Simulation summary

Sr3Cu3Zn8 (Immm), Al substituting for Zn (4-fold site), 12.5% Al | TPSS | mean density of states in a window of roughly ±0.4 eV centred on EF: 0.428 states/eV per atom
NaCl-type lanthanum monoantimonide, neutral hydrogen at an interstitial site (H_i), 32-atom cell | DFT-PBEsol | mean density of states in a window of roughly ±0.4 eV centred on EF: 0.286 states/eV per atom
Mo2V2S3Se5 (Pm), Bi substituting for V (site 2 of 2), 1 in 4 | HSE06+D3(BJ) | mean density of states in a window of roughly ±0.4 eV centred on EF: 0.211 states/eV per atom | spin polarisation of the electronic states near the Fermi level: -13.24 % | largest single-site spin moment (m_max): 1.324 Bohr magnetons
tetragonal intermetallic Sc12InAl3 (P4/mmm, no. 123), cadmium replacing aluminum (Cd_Al) (site 2 of 2), 1 in 6 | GAM | mean density of states in a window of roughly ±0.4 eV centred on EF: 1.370 states/eV per atom
trigonal titanium vanadium molybdenum nitride (TiV2MoN4) (P3m1, no. 156), neutral nitrogen vacancy (Vac_N) (next to 3 Mo and 3 V), 32-atom cell | DFT-HSE06 | mean density of states in a window of roughly ±0.4 eV centred on EF: 0.347 states/eV per atom
MnCo4Pd (P2/m), Au substituting for Pd, 1 in 6 | DFT-r2SCAN | mean density of states in a window of roughly ±0.4 eV centred on EF: 0.685 states/eV per atom | spin polarisation of the electronic states near the Fermi level: -59.23 % | total spin moment per cell: 68.37 Bohr magnetons | largest single-site spin moment (m_max): 3.766 Bohr magnetons
Zr6AuBi2 (P31m), Nb substituting for Zr (11-fold site), 1 in 18 | DFT-PBEsol | mean density of states in a window of roughly ±0.4 eV centred on EF: 0.720 states/eV per atom
hexagonal intermetallic YbPdPb (P-62m, no. 189), yttrium replacing ytterbium (Y_Yb), 1 in 9 | DFT-r2SCAN (remark: doubtful: the average over energy may be far from the value at the Fermi level itself, and can even change the other way) | mean density of states in a window of roughly ±0.4 eV centred on EF: 4.003 states/eV per atom
cubic cobalt nickel arsenide (CoNiAs) (F-43m, no. 216), manganese replacing cobalt (Mn_Co), 1 in 8 | HSE12 | mean density of states in a window of roughly ±0.4 eV centred on EF: 0.169 states/eV per atom
cubic intermetallic CrFe4Rh (F-43m, no. 216) | DFT-r2SCAN | mean density of states in a window of roughly ±0.4 eV centred on EF: 0.935 states/eV per atom | spin polarisation of the electronic states near the Fermi level: 40.81 % | largest single-site spin moment (m_max): 3.208 Bohr magnetons
orthorhombic intermetallic MnAu2Ga (Pmmm, no. 47), neutral gallium-on-manganese antisite (Ga_Mn), 32-atom cell | DFT-PBEsol | mean density of states in a window of roughly ±0.4 eV centred on EF: 0.471 states/eV per atom | spin polarisation of the electronic states near the Fermi level: -6.60 % | total spin moment per cell: 3.768 Bohr magnetons | largest single-site spin moment (m_max): 3.773 Bohr magnetons
monoclinic WPO5 (C2/c, no. 15), sulfur replacing oxygen (S_O) (site 1 of 3), 1 in 20 | DFT-HSE06 (remark: doubtful: the average over energy may be far from the value at the Fermi level itself, and can even change the other way) | mean density of states in a window of roughly ±0.4 eV centred on EF: 0.168 states/eV per atom
monoclinic intermetallic Ca3Ni6Cu2Al (C2/m, no. 12), neutral calcium vacancy (V_Ca) (16-fold site), 36-atom cell | DFT-r2SCAN | mean density of states in a window of roughly ±0.4 eV centred on EF: 0.646 states/eV per atom
Cs2OsCl4Br2 (I4/mmm) | DFT-PBEsol | mean density of states in a window of roughly ±0.4 eV centred on EF: 0.459 states/eV per atom | spin polarisation of the electronic states near the Fermi level: -84.61 % | largest single-site spin moment (m_max): 1.300 Bohr magnetons
tetragonal intermetallic IrPt (P4/nmm, no. 129), neutral platinum vacancy (V_Pt), 32-atom cell | DFT-PBEsol | mean density of states in a window of roughly ±0.4 eV centred on EF: 1.135 states/eV per atom
rocksalt gallium monotelluride, platinum replacing gallium (Pt_Ga), 1 in 27 | DFT-r2SCAN (remark: doubtful) | mean density of states in a window of roughly ±0.4 eV centred on EF: 0.404 states/eV per atom
cubic scandium iridium germanide (Sc4Ir7Ge6) (Im-3m, no. 229) | DFT-PBEsol | mean density of states in a window of roughly ±0.4 eV centred on EF: 0.402 states/eV per atom
V2PdAu5 (I4/mmm) | HSEsol | mean density of states in a window of roughly ±0.4 eV centred on EF: 0.385 states/eV per atom | spin polarisation of the electronic states near the Fermi level: 33.10 % | largest single-site spin moment (m_max): 2.677 Bohr magnetons
monoclinic BaCa2La3Ge3Sn3 (C2, no. 5) | DFT-HSE06 | mean density of states in a window of roughly ±0.4 eV centred on EF: 0.535 states/eV per atom
monoclinic barium tantalum tin oxide (Ba3TaSn2O9) (P2/m, no. 10), neutral oxygen vacancy (V_O) (site 1 of 4), 30-atom cell | DFT (LDA) | mean density of states in a window of roughly ±0.4 eV centred on EF: 0.001 states/eV per atom
hexagonal zirconium antimonide (Zr5Sb3) (P63/mcm, no. 193) | DFT (LDA) | mean density of states in a window of roughly ±0.4 eV centred on EF: 0.872 states/eV per atom
cubic intermetallic Rh7Co (Fm-3m, no. 225), silver replacing rhodium (Ag_Rh) (next to 12 Rh), 1 in 28 | DFT-HSE06 (remark: not the ground state) | mean density of states in a window of roughly ±0.4 eV centred on EF: 0.727 states/eV per atom | spin polarisation of the electronic states near the Fermi level: -10.99 % | largest single-site spin moment (m_max): 2.527 Bohr magnetons
rhombohedral intermetallic Nb7Rh (R-3m, no. 166), neutral rhodium-on-niobium antisite (Rh_Nb) (site 1 of 3), 32-atom cell | DFT-HSE06 | mean density of states in a window of roughly ±0.4 eV centred on EF: 0.686 states/eV per atom
tetragonal intermetallic CaScPt2Al (I-4m2, no. 119), neutral calcium-on-scandium antisite (Ca_Sc), 45-atom cell | DFT-r2SCAN | mean density of states in a window of roughly ±0.4 eV centred on EF: 0.517 states/eV per atom